Simulation summary

gaseous MoMe(CO)2⁻ (triplet, anion of: dicarbonyl(methyl)molybdenum) was studied in ωB97X-D3(BJ) (remark: a ground state's spin is unsure), where its Hirshfeld spin population per carbonyl ligand (minimum value) equals 0.04 and its maximum net Hirshfeld spin population (α − β) on one metal-bound CO equals 0.10.
gaseous IrBr(CO)2⁻ (doublet, anion of: bromodicarbonyliridium) was studied in ωB97X-D3(BJ), where its Hirshfeld spin population per carbonyl ligand (minimum value) equals 0.17 and its maximum net Hirshfeld spin population (α − β) on one metal-bound CO equals 0.19.
Within ωB97X-D3(BJ), gaseous Co(CO)2(NO)(CNMe)⁻ (doublet, anion of: dicarbonyl(methyl isocyanide)(nitrosyl)cobalt) is found to have a Hirshfeld spin population per carbonyl ligand (minimum value) of 0.07, a maximum net Hirshfeld spin population (α − β) on one metal-bound CO of 0.15, a Hirshfeld spin population on the nitrosyl ligand of 1.40 and a Hirshfeld spin population on the methyl isocyanide ligand of 0.04.
gaseous IrF(CO)3⁻ (doublet, anion of: tricarbonylfluoroiridium) was studied in ωB97X-D3(BJ), where its Hirshfeld spin population per carbonyl ligand (minimum value) equals 0.07 and its maximum net Hirshfeld spin population (α − β) on one metal-bound CO equals 0.37.